We ran r2SCAN+rVV10 on one H2 molecule on free-standing nanoporous graphene (one C6 ring removed, 6 pore-edge C atoms replaced by N) (at the TS for diffusion through the layer) (remark: the molecule can also react with the sheet) and found that its wavenumber of the guest's highest vibration in the harmonic approximation (sheet immobilised) is 4457 cm-1, its wavenumber of the guest's 2nd highest vibration in the harmonic approximation (sheet immobilised) is 450 cm-1, its 3rd highest harmonic vibrational frequency of the guest (sheet fixed) is 438 cm-1, its 4th highest harmonic vibrational frequency of the guest with the sheet fixed is 414 cm-1 and its imaginary vibrational frequency along the pathway with the membrane atoms frozen is 290 cm-1.
We ran r2SCAN+rVV10 on one HF molecule on free-standing pristine hexagonal bilayer SiO2 (at the transition state for passing through) and found that its wavenumber of the guest's highest vibration in the harmonic approximation (sheet immobilised) is 3733 cm-1, its wavenumber of the guest's 2nd highest vibration in the harmonic approximation (sheet immobilised) is 632 cm-1, its 3rd highest harmonic vibrational frequency of the guest (sheet fixed) is 575 cm-1, its 4th highest harmonic vibrational frequency of the guest with the sheet fixed is 254 cm-1 and its 5th highest harmonic vibrational frequency of the guest with the sheet fixed is 192 cm-1.
We ran r2SCAN+rVV10 on one CH4 molecule on a freestanding h-BN monolayer with one hydrogen-passivated nanopore (a six-atom hexagon removed, 6 rim atoms, one H per rim atom) (at the TS for diffusion through the layer) and found that its wavenumber of the guest's highest vibration in the harmonic approximation (sheet immobilised) is 3212 cm-1, its wavenumber of the guest's 2nd highest vibration in the harmonic approximation (sheet immobilised) is 3180 cm-1, its 3rd highest harmonic vibrational frequency of the guest (sheet fixed) is 3175 cm-1, its 4th highest harmonic vibrational frequency of the guest with the sheet fixed is 3056 cm-1, its 5th highest harmonic vibrational frequency of the guest with the sheet fixed is 1560 cm-1 and its 6th highest harmonic vibrational frequency of the guest with the sheet fixed is 1551 cm-1.